We ran r2SCAN+rVV10 on YAgK2Cl6 in P21/c and found that its n(K 3p) per atom summed over filled states is 6.0, its VBM-referenced center of mass of the occupied K 3p partial DOS is -12.11 eV, its n(Ag 4d) per atom summed over filled states is 9.9, its VBM-referenced center of mass of the occupied Ag 4d partial DOS is -1.42 eV, its n(Y 4d) per atom summed over filled states is 1.6 and its n(Cl 3p) per atom summed over filled states is 5.6.